DFT results

DFT (r2SCAN) gives Mn6FeGaN2 [Fm-3m] a density of states N(E) averaged over approximately E_F ± 0.4 eV of 0.521 states/eV per atom, a spin polarization ratio near the Fermi energy of -36.99 % and a highest spin magnetic moment among all atomic sites of 3.142 Bohr magnetons.
DFT (PBEsol) predicts that neutral Va_Si (site 3 of 4) in NiPd3Si4 [Pm] (32-atom simulation cell) has a density of states N(E) averaged over approximately E_F ± 0.4 eV of 0.256 states/eV per atom.
hybrid DFT (HSE06) predicts that Al5CoTa [P4/mmm] has a density of states N(E) averaged over approximately E_F ± 0.4 eV of 0.362 states/eV per atom.
PBEsol+SOC gives As_Ge in GeHf2 [I4/mcm] (on 1 of 8 sublattice sites) a density of states N(E) averaged over approximately E_F ± 0.4 eV of 0.434 states/eV per atom.
r2SCAN-L gives a neutral In vacancy (12-fold site) in ZrIrIn5 [P4/mmm] (28-atom cell) a density of states N(E) averaged over approximately E_F ± 0.4 eV of 0.399 states/eV per atom.
DFT (r2SCAN) predicts that Gd_La in IrLaYZn [F-43m] (on 1 of 8 sublattice sites) has a density of states N(E) averaged over approximately E_F ± 0.4 eV of 0.535 states/eV per atom, a spin polarization ratio near the Fermi energy of -0.29 %, a net spin magnetisation per cell of 7.207 Bohr magnetons and a highest spin magnetic moment among all atomic sites of 7.132 Bohr magnetons.
BEEF-vdW predicts that CuO6Pd3 [R3] has a density of states N(E) averaged over approximately E_F ± 0.4 eV of 0.542 states/eV per atom.
HSE12s predicts that Ir_Nb (site 1 of 3) in niobium diselenide [P-6m2] (on 1 of 12 sublattice sites) has a density of states N(E) averaged over approximately E_F ± 0.4 eV of 0.601 states/eV per atom.
r2SCAN-L gives BaCu5P2Pd [P4/mmm] a density of states N(E) averaged over approximately E_F ± 0.4 eV of 0.339 states/eV per atom.
rVV10 gives neutral Va_S (site 8 of 8) in NbS8Ta2W [P3m1] (48-atom simulation cell) a density of states N(E) averaged over approximately E_F ± 0.4 eV of 0.564 states/eV per atom.
WC predicts that SrRh2 [P63/mmc] has a density of states N(E) averaged over approximately E_F ± 0.4 eV of 1.062 states/eV per atom.
DFT (r2SCAN) gives neutral Va_Pd (8-fold site) in In4Pd3Pt [R-3m] (32-atom simulation cell) a density of states N(E) averaged over approximately E_F ± 0.4 eV of 0.355 states/eV per atom.
DFT (r2SCAN) gives neutral Va_Pd (site 3 of 3) in Mg6Pd5Sn [C2/m] (24-atom simulation cell) a density of states N(E) averaged over approximately E_F ± 0.4 eV of 0.330 states/eV per atom.
r2SCAN+rVV10 predicts that BiO2Y2 [I4/mmm] has a density of states N(E) averaged over approximately E_F ± 0.4 eV of 0.119 states/eV per atom.
DFT-LDA predicts that Ga2HfZr2 [P4/mbm] has a density of states N(E) averaged over approximately E_F ± 0.4 eV of 1.038 states/eV per atom.
DFT (PBEsol) predicts that neutral Va_S (next to 1 Co and 3 Cr) in CoCr4CuS8 [F-43m] (28-atom simulation cell) (remark: doubtful: the cells may be in different spin or electronic states, so their differences needn't come from the stated change) has a density of states N(E) averaged over approximately E_F ± 0.4 eV of 0.470 states/eV per atom, a spin polarization ratio near the Fermi energy of 37.70 %, a net spin magnetisation per cell of 21.92 Bohr magnetons and a highest spin magnetic moment among all atomic sites of 2.599 Bohr magnetons.
DFT (PBEsol) gives AgAuPd2Sn4 [P-3m1] a density of states N(E) averaged over approximately E_F ± 0.4 eV of 0.407 states/eV per atom.
DFT (r2SCAN) predicts that Mg2PdBi [P4/mmm] has a density of states N(E) averaged over approximately E_F ± 0.4 eV of 0.336 states/eV per atom.
DFT-LDA gives neutral Va_Sb (next to 3 Sn) in BaGaSb3Sn [P21/m] (24-atom simulation cell) a density of states N(E) averaged over approximately E_F ± 0.4 eV of 0.304 states/eV per atom.
hybrid DFT (HSE06) predicts that In_Zn in Ni2RhSc4Zn [R-3m] (on 1 of 4 sublattice sites) has a density of states N(E) averaged over approximately E_F ± 0.4 eV of 0.471 states/eV per atom.
OFR2 predicts that MgPPt5 [P4/mmm] has a density of states N(E) averaged over approximately E_F ± 0.4 eV of 0.413 states/eV per atom.
DFT (PBEsol) gives B_P (next to 2 Sc and 4 Zr) in P2ScZr [P4/mmm] (on 1 of 16 sublattice sites) a density of states N(E) averaged over approximately E_F ± 0.4 eV of 0.307 states/eV per atom.
OFR2 gives V5Se4 [I4/m] a density of states N(E) averaged over approximately E_F ± 0.4 eV of 0.686 states/eV per atom.
DFT-LDA gives Te_S (6-fold site) in Nb3S4 [P63/m] (on 1 of 16 sublattice sites) a density of states N(E) averaged over approximately E_F ± 0.4 eV of 0.464 states/eV per atom.